Simulation summary

* t-phase ZrO₂ (P42/nmc) with 12.5% Al (cation-site basis) and 3.12% compensating O vacancies (O-site basis), polar-phase (001) in-plane lattice, ε_∥ = +2%, this phase in its lowest-energy epitaxial orientation, single quasirandom Zr₂₈Al₄O₆₂ supercell: r2SCAN+rVV10 (remark: the tetragonal cell is distorted, and is tetragonal only on average) average Bader charge of Al 2.58 e, average Bader charge of Zr 2.69 e, average Bader charge of O -1.38 e
* layered hexagonal Al₀.₆₇Sc₀.₃₃N (layers constrained to be planar) co-doped with 2.08% Si on the cation sublattice and 2.08% C on the anion sublattice, σ = 0, single SQS configuration, Al₃₁Sc₁₆SiCN₄₇: r2SCAN+rVV10 average Bader charge of Al 2.51 e, average Bader charge of Sc 1.87 e, average Bader charge of Si 2.99 e, average Bader charge of N -2.30 e, average Bader charge of C -2.61 e
* planar-constrained hexagonal h-AlN with 8.33% of the cations replaced by Li and 8.33% by P, σ = 0, single SQS configuration, Al₄₀Li₄P₄N₄₈: r2SCAN+rVV10 average Bader charge of Al 2.52 e, average Bader charge of Li 0.87 e, average Bader charge of P 3.36 e, average Bader charge of N -2.46 e
* cubic (zinc blende) Al₀.₇₅Sc₀.₂₅N with 4.17% cation substitution by Hf and 4.17% anion substitution by C, σ = 0, single SQS configuration, Al₃₄Sc₁₂Hf₂C₂N₄₆: r2SCAN+rVV10 average Bader charge of Al 2.48 e, average Bader charge of Sc 1.87 e, average Bader charge of Hf 2.16 e, average Bader charge of N -2.30 e, average Bader charge of C -2.67 e